Computed values

Calculations on the etch step (*Si)SnF3 + *Si-F → *Si + *Si + SnF4(g) (SnF4 leaving, with a neighbour's F; once the site has reacted with 2 F2; Sn in place of the reacting Si atom) on Si(100)-(2×1), with one F on each dimer atom (1.18 nm² cell) with r2SCAN+rVV10 (remark: may include the relief of strain in an etched pit) yield a zero-point correction to the reaction energy (to the separated products) of -0.07 eV.